[HSE06@PBE] HfZrO₄ (HZO) in Pc, #7: computed widest gap near the Fermi level = 6.004 eV, computed gap between filled and empty levels = 6.004 eV